[PBE0-D3(BJ)//ωB97X-D3(BJ)] Cl⁺ fragment ion production via e⁻ + IrCl(CO)3 → Ir(CO)3 + Cl⁺ + 2e⁻ in the gas phase (remark: not checked against measurements): thermochemical threshold energy at 0 K = 16.90 eV
[r2SCAN-D4//ωB97X-D3(BJ)] reaction P(SH)(g) + e⁻ → P⁺(g) + SH⁻(g) + e⁻ (remark: not checked against measurements; a ground state's spin is unsure): thermochemical threshold energy at 0 K = 11.26 eV
[ωB97M-V//ωB97X-D3(BJ)] electron-impact ion-pair formation from gas-phase SiCl2Br giving SiClBr⁺ and Cl⁻ (remark: not checked against measurements): thermochemical threshold energy at 0 K = 8.59 eV
[PBE0-D3(BJ)//ωB97X-D3(BJ)] gas-phase dissociative electron attachment e⁻ + ZrCpBr → ZrCp + Br⁻ (remark: not checked against measurements; a ground state's spin is unsure): thermochemical threshold energy at 0 K = 1.60 eV
[B2GP-PLYP-D3(BJ)//ωB97X-D3(BJ)] electron-attachment-induced fragmentation of vapor-phase ZrOF into ZrF⁻ and neutral O (remark: not checked against measurements; spin-contaminated): thermochemical threshold energy at 0 K = 7.13 eV
[r2SCAN-D4//ωB97X-D3(BJ)] gas-phase dissociative ionization e⁻ + Mg(vinyl)Cl → Mg(vinyl) + Cl⁺ + 2 e⁻ (remark: not checked against measurements): thermochemical threshold energy at 0 K = 17.85 eV
[ωB97M-V//ωB97X-D3(BJ)] EI fragmentation VO(NH2)2 + e⁻ → [NH2]⁺ + VO(NH2) + 2e⁻ (gas phase) (remark: not checked against measurements; unsure, as CCSD(T) disagrees): thermochemical threshold energy at 0 K = 15.06 eV
[B2GP-PLYP-D3(BJ)//ωB97X-D3(BJ)] gas-phase dissociative electron attachment e⁻ + SiI(NMe2)3 → SiI(NMe2)2 + NMe2⁻ (remark: not checked against measurements): thermochemical threshold energy at 0 K = 3.62 eV
[B2GP-PLYP-D3(BJ)//ωB97X-D3(BJ)] gas-phase dissociative electron attachment e⁻ + B(NMe3) → B⁻ + NMe3 (remark: not checked against measurements): thermochemical threshold energy at 0 K = 0.68 eV
[B2GP-PLYP-D3(BJ)//ωB97X-D3(BJ)] EI fragmentation Co(CO)2(NO)(OH2) + e⁻ → [H2O]⁺ + Co(CO)2(NO) + 2e⁻ (gas phase) (remark: not checked against measurements): thermochemical threshold energy at 0 K = 13.04 eV
[B2GP-PLYP-D3(BJ)//ωB97X-D3(BJ)] gas-phase dissociative ionization e⁻ + InH3(SMe2) → InH2(SMe2)⁺ + H + 2 e⁻ (remark: not checked against measurements): thermochemical threshold energy at 0 K = 8.55 eV
[B2GP-PLYP-D3(BJ)//ωB97X-D3(BJ)] electron-impact ion-pair formation from gas-phase InHF giving InF⁺ and H⁻ (remark: not checked against measurements): thermochemical threshold energy at 0 K = 10.11 eV
[r2SCAN-D4//ωB97X-D3(BJ)] the gas-phase dissociative electron attachment e⁻ + SeH(SiH3) → Se(SiH3) + H⁻ (remark: not checked against measurements): thermochemical threshold energy at 0 K = 2.53 eV
[B2GP-PLYP-D3(BJ)//ωB97X-D3(BJ)] the gas-phase dissociative ionization e⁻ + ZrCl2(NH2)2 → ZrCl(NH2)2 + Cl⁺ + 2 e⁻ (remark: not checked against measurements): thermochemical threshold energy at 0 K = 18.02 eV
[PBE0-D3(BJ)//ωB97X-D3(BJ)] the gas-phase dissociative electron attachment e⁻ + SiI4 → SiI3⁻ + I (remark: not checked against measurements): thermochemical threshold energy at 0 K = -0.35 eV
[PBE0-D3(BJ)//ωB97X-D3(BJ)] gas-phase ion-pair formation e⁻ + SiMe(OSiH3) → Si(OSiH3)⁺ + CH3⁻ + e⁻ (remark: not checked against measurements): thermochemical threshold energy at 0 K = 9.51 eV
[B2GP-PLYP-D3(BJ)//ωB97X-D3(BJ)] EI fragmentation HfF4(C2H4) + e⁻ → [C2H4]⁺ + HfF4 + 2e⁻ (gas phase) (remark: not checked against measurements): thermochemical threshold energy at 0 K = 10.66 eV
[r2SCAN-D4//ωB97X-D3(BJ)] gas-phase dissociative electron attachment e⁻ + SiEt3Cl → SiEt2Cl + C2H5⁻ (remark: not checked against measurements): thermochemical threshold energy at 0 K = 3.87 eV
[ωB97M-V//ωB97X-D3(BJ)] gas-phase dissociative electron attachment e⁻ + ZnMe(OAc) → Zn(OAc) + CH3⁻ (remark: not checked against measurements): thermochemical threshold energy at 0 K = 3.12 eV
[PBE0-D3(BJ)//ωB97X-D3(BJ)] CdF + F⁻ channel of DEA to gaseous CdF2 (remark: not checked against measurements): thermochemical threshold energy at 0 K = 1.07 eV
[r2SCAN-D4//ωB97X-D3(BJ)] gas-phase dissociative electron attachment e⁻ + YCl2(OEt) → YCl2 + OEt⁻ (remark: not checked against measurements): thermochemical threshold energy at 0 K = 3.35 eV
[B2GP-PLYP-D3(BJ)//ωB97X-D3(BJ)] electron-attachment-induced fragmentation of vapor-phase AsH2Br into AsHBr⁻ and neutral H (remark: not checked against measurements): thermochemical threshold energy at 0 K = 1.30 eV
[B2GP-PLYP-D3(BJ)//ωB97X-D3(BJ)] gas-phase dissociative electron attachment e⁻ + TaCl3(OMe) → TaCl3 + OCH3⁻ (remark: not checked against measurements; a ground state's spin is unsure): thermochemical threshold energy at 0 K = 3.13 eV
[PBE0-D3(BJ)//ωB97X-D3(BJ)] the gas-phase dissociative electron attachment e⁻ + SiF2ClBr → SiF2Br + Cl⁻ (remark: not checked against measurements): thermochemical threshold energy at 0 K = 1.22 eV